First-principles data

We ran DFT-LDA on Sn$_{4}$Cu (P4/nbm) and found that its atomic volume is 23.0 Å³/atom.
When Mn at the Ni position in L12 Ni$_{3}$Pt (sublattice concentration 1/24) is calculated with HSE12s (remark: doubtful: the cell isn't fully relaxed), the electronic DOS in a window of about ±0.4 eV centered on the Fermi energy is 0.281 states/eV per atom, the spin polarization P close to the Fermi level is -39.02 %, the total magnetic moment per cell is 29.12 μB and the maximum local spin moment is 4.455 μB.
When a neutral Ti monovacancy in TiAl$_{2}$PbO$_{6}$ (C2/c) (40 atoms per supercell) is calculated with HSE06 hybrid DFT, the calculated largest energy gap near the Fermi level is 2.043 eV and the calculated ε(lowest unoccupied) − ε(highest occupied) is 1.467 eV.
We ran BEEF-vdW on Cu substituting for Zn (site 3 of 4) in Cd3Zn4O7 (Cm) (1 in 12) and found that its total magnetic moment per cell is 1.08 μB and its maximum local spin moment is 0.574 μB.
We ran DFT (PBEsol) on Mo at the Ag position in disilver trioxide (Ag$_{2}$O$_{3}$) (Fdd2) (sublattice concentration 1/12) and found that its calculated ε(lowest unoccupied) − ε(highest occupied) is 0.000 eV and its calculated largest energy gap near the Fermi level is 0.202 eV.
We ran DFT (PBEsol) on Bi$_{3}$SbSi$_{6}$S$_{18}$ (P3) and found that its ΔE$_{f}$ is -0.44 eV atom⁻¹.
When the (0001) surface of CoCu (R-3m) (16.4 Å film) is calculated with r2SCAN meta-GGA, the work function φ is 4.93 eV.
We ran r2SCAN meta-GGA on Al$_{4}$CuAg(11$\bar{2}$0) surface (P3m1) (d$_{slab}$ = 8.5 Å) and found that its work function φ is 4.04 eV.